Calculations on an O atom (bonded to 2 Ga and 1 Zn; 3.82 Å from the defect) at interstitial H (charge +1; as a hydroxyl; nearest metals Zn at 2.6 Å, In at 2.6 Å, In at 2.7 Å, Ga at 3.3 Å and Ga at 3.6 Å) in reduced-density amorphous InGaZnO4 (ρ = 4.75 g cm⁻³) with LAK on r2SCAN geometries (remark: such values missed their lab check; a learned potential made the glass; includes a lasting rearrangement of the glass) yield a quadrupole coupling C_Q of ¹⁷O of 5.31 MHz.